First-principles data

Within transition-state theory on optB88-vdW//r2SCAN+rVV10, the reaction C5HF6O2* + H2 → Hhfac + H* at a full inhibitor layer of hexafluoroacetylacetone (enol) (bound by Hhfac + NH2* → C5HO2F6* + NH3; 1.7 per nm²) on a-Si3N4 with 4.3 NH2/nm² and 4.3 NH/nm² (A = 1.16 nm², P = 10 Pa) (remark: r2SCAN+rVV10 missed its lab check on layers' densities and losses; its edge-sharing tetrahedra may be unusually reactive; one patch of a glass that a learned potential made; the slab has a lower form) is found to have a log10 of the net turnover frequency in s⁻¹ at 150 °C, neglecting competing reactions of -21.9, a log10 of the net turnover frequency in s⁻¹ at 250 °C, neglecting competing reactions of -17.4, a log10 of the net turnover frequency in s⁻¹ at 350 °C, neglecting competing reactions of -14.3 and a log10 of the net turnover frequency in s⁻¹ at 450 °C, neglecting competing reactions of -12.1.
A surface Ti atom (bonded to 8 Si, and to N of the adsorbate; level with the adsorbate-free surface's top heavy atom) beside intact adsorbed pyrrole on bare C54-TiSi2(001) (coverage 0.64 per nm²) was studied in PBEsol ΔSCF on r2SCAN+rVV10 geometries (remark: its lab check passed, but had no case like this; the thin slab distorts; the surface is metastable, as it has a lower form; its calibration, in a metal, may not carry over), where its Ti 2p3/2 XPS peak position on a Fermi-referenced binding-energy scale calibrated with one measured line equals 453.86 eV.
Within rev-vdW-DF2, adsorbed H2 on a ruthenium (0001) surface already covered with 1.9 ethylbenzene molecules per square nanometer (1.59 nm² cell, PhEt: ethylbenzene) (remark: an adsorbed state may be short-lived) is found to have a q_Bader(ads) of -0.08 e, a ΔΦ_ads of -0.02 eV and a largest harmonic frequency of the adsorbed species of 2235 cm^-1.
Within DD-PBE0 on HSE06 geometries, As on Hf's site in monoclinic HfO2 (P21/c) (charge -2, spin 1/2, about C1 symmetry, nucleus: O with 2 Hf at 1.96 to 1.97 Å, 2.6 Å from the atom with the most spin) (remark: this charge is never the stable one) is found to have an isotropic ¹⁷O hyperfine constant A_iso of -31.0 MHz, a uniaxial hyperfine constant b of the oxygen-17 nucleus (A∥ = a + 2b) of -4.98 MHz, a nuclear quadrupole coupling constant of ¹⁷O of 0.96 MHz and a local spin population from Voronoi analysis of 0.042 electrons.
the gas-phase reaction Cd(NEt2)2 → CdH(NEt2) + EtN=CHMe was studied in r2SCAN-D4//PBE0-D3(BJ) (remark: not checked against measurements), where its enthalpy of activation at 298 K (one step) equals 161.5 kJ mol⁻¹.
Within r2SCAN meta-GGA, a Ga atom (bonded to 5 O at 1.89 to 2.03 Å) in amorphous In-Ga-Zn-O (In:Ga:Zn = 4:2:3) (pristine, quenched model 4) (remark: such values missed their lab check; a learned potential made the glass) is found to have a ⁷¹Ga NMR quadrupolar coupling parameter C_Q of 13.2 MHz and a quadrupolar asymmetry parameter η_Q of 0.49.
Within ωB97M-V/SMD//B3LYP-D4, Si–C bond scission in SiF3-CH3, a molecular model of low-k organosilicate glass, via acidic hydrolysis with H3O⁺ in water (with 2 extra explicit water molecules and 1 M etchant, via an associative route) (remark: this method missed its lab check; in ωB97M-V/SMD it lies below a neighboring minimum, so is no barrier from that side; probably too high, as the hydronium must stay beside the bond) is found to have a G(TS1) − G(separated reactants) for Si–O formation at 25 °C of 60.3 kJ mol⁻¹.
hydrogen adatom on a single layer of SnO in vacuum, with no substrate was studied in dielectric-dependent range-separated hybrid r2SCAN (remark: the defect holds the carrier little better than the perfect sheet does; an unsure charge correction; such values missed their lab check), where its charge-state transition level (2-/-) referenced to the VBM equals 5.42 eV, its charge-state transition level (2-/-) under the CBM equals 0.20 eV and its (-1/-2) transition level referenced to vacuum equals -1.63 eV.
Within r2SCAN + transition-state theory, interstitial H in amorphous InGaZnO4 (cooled at 3 K/ps) (168-atom sample no. 6) (remark: a learned potential made the glass; not checked against measurements) is found to have a ratio of proton to deuteron diffusivity at 100 °C of 2.6, a ratio of proton to deuteron diffusivity at 200 °C of 2.0, a ratio of proton to deuteron diffusivity at 300 °C of 1.7 and a ratio of proton to deuteron diffusivity at 400 °C of 1.6.
A surface Mo atom (bonded to H and 10 Mo, and to B of the adsorbate; 0.1 Å above the adsorbate-free surface's top heavy atom; one of 3 alike) beside the adsorbed product of the step BH3 → BH2* + H* on adsorbate-free Mo (110) facet (coverage 0.89 × 10¹⁴ cm⁻²) was studied in RPBE ΔSCF on r2SCAN+rVV10 geometries (remark: its lab check passed, but had no case like this; the product may have lower forms), where its Mo 3d5/2 XPS peak position on a Fermi-referenced binding-energy scale calibrated with one measured line equals 227.82 eV and its Mo 3d5/2 relative binding energy (substrate line set to zero) equals -0.07 eV.
Within LAK on r2SCAN geometries, InGaZnO4 (space group R3m) doped with 3.1×10²¹ cm⁻³ Sc on 25% of the Ga sites (gallium and zinc occupying different crystal layers, neutral dopant superlattice, r2SCAN cell parameters of the undoped host, SOC excluded) (remark: not checked against measurements) is found to have a VBM shift upon doping, with host-core alignment of -0.005 eV, a retained spectral weight at the valence band maximum (VBM) of 98 %, a Sc character of the VBM of 0.6 %, a CBM shift upon doping, with host-core alignment of 0.241 eV, a fraction of spectral weight preserved at the conduction band edge of 93 % and a Sc character at the bottom of the conduction band of 1.7 %.
Within CCSD(T)//PBE0-D3(BJ), the gas-phase reaction BCl(OH)2 → BCl(OH) + OH (remark: not checked against measurements) is found to have a bond dissociation enthalpy at 298 K of 611.9 kJ mol⁻¹.